DFT results

CdHg2S2Se (R3m) | M06-SX | cell volume per atom: 26.9 Å3/atom
In3GaP3As (Amm2), +3% biaxial strain in the (001) plane | SevenNet-0 (machine-learned potential) | cell volume per atom: 26.4 Å3/atom